DFT results

Q: What does SevenNet-0+D3(BJ) (machine-learned potential) give for rhombohedral InAlO$_3$ in R3c, no. 161?
A: The shear modulus (Hill average) is 86.94 GPa, the Young's modulus (Hill average) is 222.8 GPa, the elastic constant C11 is 343.4 GPa, the elastic constant C12 is 149.3 GPa, the elastic constant C13 is 94.27 GPa and the elastic constant C33 is 222.2 GPa.